Calculated properties

compound; symmetry; system; method; remark; highest Γ-point phonon frequency [cm-1]
tetragonal Ba4MgIn; P4/mmm; -; r2SCAN meta-GGA; without LO-TO splitting; 161
orthorhombic cesium lead bromide; Pnma; +1.2% [100] uniaxial strain; DFT (PBEsol); without LO-TO splitting; 145